Computed values

rev-vdW-DF2 run on outward diffusion of S at the Rh(111) surface, 1.8 S atoms/nm², from its most stable site 2.15 to 4.3 Å deep to that up to 2.15 Å deep (remark: not checked against measurements; rough, as the saddle is mainly a motion of other atoms; the saddle leads to a state with a displaced host atom) finished: zero-point correction to the barrier = -0.04 eV, rate prefactor (300 °C) = 1.1e+13 s⁻¹
RPBE + dilute-defect thermodynamics run on RhSi in No. 198, native Si interstitial (remark: not checked against measurements; a host atom left its site as it relaxed; may not be converged with the cell's size) finished: effective formation energy at low temperature (stoichiometric crystal) = 4.53 eV
PBEsol (partly with r²SCAN force constants) + T-matrix and Boltzmann transport run on wurtzite GaN in P63mc, interstitial O, charge -2, no free-carrier scattering, averaged over directions (remark: the same calculation in r2SCAN missed its lab check on dopants that give free carriers; the defect's scattering is probably a little low) finished: lattice thermal conductivity at 300 K (1e17 defects/cm³) = 224 W/(m K), lattice thermal conductivity at 300 K (1e18 defects/cm³) = 219 W/(m K), lattice thermal conductivity at 300 K (1e19 defects/cm³) = 185 W/(m K), lattice thermal conductivity at 300 K (1e20 defects/cm³) = 93.0 W/(m K), lattice thermal conductivity at 300 K (1e21 defects/cm³) = 30.5 W/(m K)
rev-vdW-DF2 run on otherwise hydrogen-covered silicon (110) face, band of the bend of SiH bonded to three Si (mixed with the wag of PH2 bonded to Si; 7 modes per cell) at the reacting site after the step PH3(g) → PH2* + H* (at two bonded surface atoms (bare Si and bare Si)), lateral cell size 1.3 nm² (remark: not checked against measurements; the product may have lower forms) finished: infrared intensity (per cell, field normal to the surface) = 5.3 km/mol
ωB97M-V//ωB97X-D3(BJ) run on reaction PH2(SH)⁺(g) → PH2⁺(g) + SH(g) (remark: not checked against measurements) finished: dissociation energy at 0 K = 3.45 eV
LAK on r²SCAN geometries run on amorphous indium-gallium oxide (1:5 In:Ga), Ga atom (bonded to 4 O; 3.89 Å from the defect) at an O vacancy holding one H (charge +1; as H on metal; the missing O was bonded to 3 Ga; nearest metals Ga at 2.0 Å, Ga at 2.2 Å, Ga at 2.7 Å, Ga at 3.0 Å and Ga at 3.3 Å) (remark: such values missed their lab check; a learned potential made the glass; includes a lasting rearrangement of the glass) finished: quadrupole coupling C_Q of ⁷¹Ga = 19.0 MHz
ωB97M-V//ωB97X-D3(BJ) run on the gas-phase dissociation TeHEt⁻ (in loosely held pieces) → TeEt + H⁻ (remark: not checked against measurements) finished: dissociation energy at 0 K = 1.93 eV
r²SCAN with HSE06 band edges run on ζ-Nb2O5, H interstitial (remark: a lower state may be missing; a further charge may be stable; not checked against measurements) finished: highest stable charge = 1 e, lowest stable charge = 0.00 e